Computed values

At the r2SCAN meta-GGA level, orthorhombic Mo1 Nb1 Ni6 (space group Pmm2) shows a magnetic moment per atom of 0.0 μB/atom. At the HSEsol level, triclinic Ag11 Al12 Cu1 S12 Se12 (space group P1) shows a calculated energy band gap of 2.6 eV. According to r2SCAN meta-GGA, Nd5Ir3 (space group P4/ncc) has a compression modulus of 76 GPa. At the r2SCAN meta-GGA level, the (10-11) surface of Ba2Mg15Al2 (space group R-3m) shows a r2SCAN E_ads(H2, molecular) of -0.07 eV. At the the study of a defect (r2SCAN, against HSE06's band edges) level, beryllium on the gallium site in cubic ordered Ga0.875Al0.125P (space group F-43m) shows a defect formation energy E_f (EF at midgap, most favorable chemical potentials) of -0.09 eV. According to r2SCAN+rVV10, a (013) slab of orthorhombic Hg8 In3 K3 (space group Immm) has a surface energy per unit area of 0.5 J m⁻². According to r2SCAN meta-GGA, the (010) surface of Ag2MgSiS4 (space group Pc) has an E_vac − E_VBM of 6.0 eV. At the r2SCAN+U level, Na2CoGeO4 (space group Pmn21) shows a shear modulus G of 16 GPa and a Young's modulus of 45 GPa. According to r2SCAN meta-GGA, a (001) slab of monoclinic Ag2 Ge1 Hg1 S1 Te3 (space group Cm) (remark: may be polar) has a surface energy per unit area of 0.5 J m⁻². At the r2SCAN+rVV10 level, cubic Hg3 O1 Ti3 (space group Fd-3m) shows a theoretical density of 10.91 g/cm³, an energy relative to the most stable decomposition products of 231 meV atom⁻¹, a cohesive energy Ec of 3.52 eV/atom and a DOS at the Fermi level of 0.63 per eV per atom. According to r2SCAN meta-GGA, tetragonal Al2 Ge2 Rb1 (space group I4/mmm) has a volume per atom of 26 Å^3/atom. At the r2SCAN+U level, orthorhombic Co1 O6 Y3 (space group Cmc21) shows a theoretical density of 5.28 g/cm³ and an energy relative to the most stable decomposition products of 28 meV atom⁻¹. At the HSE06 hybrid DFT level, rhombohedral Ca1 La2 O6 Sn1 (space group R-3) shows a heat of formation of -2.9 eV/atom. At the r2SCAN meta-GGA level, MgGa2O4 (space group P4122) shows a compression modulus of 198 GPa. When MgGa2O4 (spinel, Fd-3m) is measured, the bulk modulus is 192 GPa (derived from measured elastic constants). According to r2SCAN+rVV10, tetragonal Ag2 Be1 S4 Sn1 (space group I-4) has a hydrogenic donor binding energy of 34.7 meV, a hydrogenic donor radius of 22.0 Å and an ε_static (point-charge screening) of 9.4. At the r2SCAN meta-GGA level, a neutral K vacancy in KAu3In4 (space group Pnma) shows a change in total cell magnetization due to one vacancy of 0.00 Bohr magnetons. At the r2SCAN meta-GGA level, Pd7Ag (space group Fm-3m) shows a magnetic moment per atom of 0.2 μB/atom. According to r2SCAN meta-GGA, tetragonal F3 Li4 (space group P4/nmm) has a magnetic moment per atom of 0.0 μB/atom. According to r2SCAN meta-GGA, orthorhombic Cu1 Ho1 Pb1 Se3 (space group Pnma) has a theoretical density of 7.70 g/cm³ and an energy relative to the most stable decomposition products of -8 meV atom⁻¹. In experiments on Cu1 Ho1 Pb1 Se3 (orthorhombic), the density is 7.827 g/cm³ (X-ray). At the r2SCAN meta-GGA level, a (10-17) slab of rhombohedral S2 Se1 Y4 (space group R-3m) (remark: on (10−17), next to Y) shows a DFT-r2SCAN energy of side-by-side H2 dissociation products of -2.34 eV. According to r2SCAN+rVV10, orthorhombic N2 Sc1 Ti2 (space group Immm) has a compression modulus of 185 GPa. According to r2SCAN meta-GGA, rhombohedral Al54 N53 P1 (space group R3) has a heat of formation of -1.6 eV/atom. According to r2SCAN meta-GGA, monoclinic Co1 V8 (space group C2/m) has a volume per atom of 13 Å^3/atom. At the r2SCAN meta-GGA level, cubic In1 N1 Pu3 (space group Pm-3m) shows a theoretical density of 12.32 g/cm³, an energy relative to the most stable decomposition products of -20 meV atom⁻¹, a cohesive energy Ec of 4.27 eV/atom and a DOS at the Fermi level of 1.36 per eV per atom.